Calculated properties

formula	system	method	remark	result
bare Co(0001) slab	reaction Ru(EtCp)2 → Ru(EtCp)* + EtCp* (Ru(EtCp)2 = bis(ethylcyclopentadienyl)ruthenium) at a full inhibitor layer of butylphosphonic acid (bound by BuPO3H2 → PC4H10O3* + ½ H2; 5.4 per nm²), 1.47 nm² cell	optB88-vdW//r2SCAN+rVV10	not checked against measurements; a surface atom is drawn up, over an unknown barrier; the top may be a constrained point on the way into the layer	transition-state energy referenced to the reactants at infinite separation 4.36 eV; increase in TS energy caused by the inhibitor, relative to the uninhibited surface, each at its best site 4.81 eV
bare Mo(110) slab	reaction [C8H18O3P]* + MoO2Cl2 → Cl* + [C8H18O3P]MoO2Cl* at a full inhibitor layer of octylphosphonic acid (bound by OctPO3H2 → PC8H18O3* + ½ H2; 5.9 per nm²), 1.54 nm² cell	optB88-vdW//r2SCAN+rVV10	not checked against measurements; a structure isn't fully relaxed; from a constrained structure, not a true saddle; its electronic state is in doubt	transition-state energy referenced to the reactants at infinite separation 4.35 eV; energy barrier with respect to the adsorbed state 5.00 eV